HSE run on interstitial O in a-InGaZnO₄ at a reduced density of 5.53 g/cm³, at a site where it rests at charge 0 as a peroxide ion, with O bonded to Ga at 1.86 Å, and O bonded to Zn at 2.12 Å, Zn at 2.14 Å, In at 2.22 Å (remark: a learned potential made the glass; not checked against measurements, and a related check on crystals missed; a single hole may be bound too weakly; one site in one model) finished: transition level below conduction band (0/-1) = 0.76 eV, transition level above valence band (0/-1) = 1.85 eV
DD-PBE0 run on single hydrogen atom at an oxygen vacancy site in amorphous Ga-Sn-Zn oxide, cation ratio Ga:Sn:Zn = 1:2:4, mean over sites (remark: a learned potential made the glass; not checked against measurements; leaves out levels buried in the valence band, so may be too shallow; some of its traps are shallow in r2SCAN, and may ionise in a larger cell) finished: filled Kohn-Sham defect level relative to the conduction band minimum (charge -1) = -2.00 eV
r²SCAN run on amorphous Al₂O₃ sandwiched between TaN(001) electrodes with 4.8 additional O atoms/nm², Ta atom (bonded to 1 C at 1.82 Å and 5 N at 2.14 to 2.67 Å; bonded to the added C; 0.3 Å outside the electrode's outer plane) at C on O's site (2.1 Å into the amorphous Al2O3 from the electrode's outer plane) in a stack (remark: one small model of the interface; the stack has a lower, rebuilt form) finished: Bader charge of Ta (ground state) = 2.12 e
r²SCAN+rVV10 run on Ga_1 on Pt(111) (remark: this method missed its lab check on metal adatoms; the program warned about an electronic state) finished: adsorption energy from the free atom (negative if bound) = -4.475 eV
HSE run on hexagonal La₂O₃ (P-3m1, No. 164), H-Ge pair (Hᵢ–Ge_La), charge +1, spin 1/2, about Cs symmetry, nucleus: La with 7 O at 2.33 to 2.75 Å and 1 H at 2.88 Å, 4.03 Å from the atom with the most spin, mean of 2 alike (remark: this charge is never the stable one; the isotropic part lacks core polarization) finished: isotropic ¹³⁹La hyperfine coupling a = 13.8 MHz, axial ¹³⁹La hyperfine coupling b (A∥ = a + 2b) = 1.37 MHz
HSE run on wurtzite CdSe (P6₃mc, No. 186), Fe interstitial (remark: a lower state may be missing; spin-orbit coupling matters here, and is left out; less sure for a partly filled d or f shell; this method missed its lab check) finished: transition level above valence band (+2/+1) = 1.20 eV, transition level below conduction band (+2/+1) = 0.38 eV
r²SCAN with semicore states run on amorphous In-Ga-Zn-O (In:Ga:Zn = 1:3:6), O atom (bonded to 2 In, 1 Ga and 1 Zn at 2.04 to 2.24 Å), defect-free, quenched sample 6 (remark: such values missed their lab check; a learned potential made the glass) finished: quadrupole coupling C_Q of ¹⁷O = 2.51 MHz
r²SCAN+rVV10 run on bare wurtzite ZnO(10-10), C atom (in C2H6In; bonded to 3 H and In; one of 2 alike) of the adsorbed product of the step InMe3 → InMe2* + Me*, coverage 0.75 per nm² (remark: the product may have lower forms) finished: shortest bond length C-H = 1.09 Å, longest bond length C-H = 1.10 Å, bond length C-In = 2.16 Å, height above the adsorbate-free surface's top heavy atom = 2.6 Å